Formula; Symmetry; Case; Method; Remark; Highest Γ-point phonon frequency [cm^-1]
AgCuS; P63/mmc; on the lattice of NaCuS; DFT-PBEsol; without LO-TO splitting; 235
TiSiC₂; P6₃mc; -; PET-OMAD-S (machine-learned potential); without LO-TO splitting; 785